DFT results

As measured, ZnAs2O4 (P21/c) has a density of 4.62 g/cm³ (leiteite, single crystal). r2SCAN+rVV10 gives ZnAs2O4 [P21/c] an energy above hull of 0.0 meV/atom, a cohesive energy of 4.18 eV/atom and a density of 4.70 g/cm³.